Calculated properties

[rVV10] C31H16Br2N9 in P-1, at 3 GPa (remark: doubtful: the cell isn't fully relaxed; without LO-TO splitting): highest Γ-point phonon frequency = 3238 cm⁻¹
[PET-OMat-S (machine-learned potential)] FePdNi in Ama2 (remark: without LO-TO splitting): highest Γ-point phonon frequency = 242 cm⁻¹
[PET-OMat-S (machine-learned potential)] NbRu2Ag in P4/mmm (remark: without LO-TO splitting): highest Γ-point phonon frequency = 217 cm⁻¹
[PET-OMat-S (machine-learned potential)] Al2NiAg in No. 51 (remark: without LO-TO splitting): highest Γ-point phonon frequency = 324 cm⁻¹
[r2SCAN meta-GGA] BiCaK in No. 129 (remark: without LO-TO splitting): highest Γ-point phonon frequency = 194 cm⁻¹
[GGA-PBEsol] Sr2Cu6Sn in C2/m (remark: without LO-TO splitting): highest Γ-point phonon frequency = 211 cm⁻¹
[SevenNet-0 (machine-learned potential)] ZrBa2O2Se2 in No. 139 (remark: without LO-TO splitting): highest Γ-point phonon frequency = 281 cm⁻¹
[MACE-MPA-0 (machine-learned potential)] IrBaK2O5 in No. 71 (remark: without LO-TO splitting): highest Γ-point phonon frequency = 594 cm⁻¹